Calculated properties

With LAK, we obtain for Al3SbS4Se2 (Cm) a hole mass (harmonic mean over directions) of 1.159 m_e. Calculations on PbSiTeO6 (P312, No. 149) with DFT (LDA) yield a hole mass (harmonic mean over directions) of 0.648 m_e. Calculations on LaIn2AuO6 (P-1, No. 2) with DFT-r2SCAN (remark: doubtful) yield a hole mass (harmonic mean over directions) of 1.929 m_e. With DFT-r2SCAN, we obtain for CsNaCdS2 (P3m1, No. 156) (remark: doubtful) a hole mass (harmonic mean over directions) of 1.062 m_e. With SCAN+rVV10, we obtain for Ca3BBiO3 (P63/mmc) a hole mass (harmonic mean over directions) of 0.507 m_e. With TASK, we obtain for Pb6HgSe3Te4 (R3m, No. 160) a hole mass (harmonic mean over directions) of 0.258 m_e. With vdW-DF3-opt2, we obtain for Ca4SiGeO8 (F222) a hole mass (harmonic mean over directions) of 1.711 m_e. Calculations on ScInS2 (R3m) with DFT-r2SCAN yield a hole mass (harmonic mean over directions) of 0.315 m_e.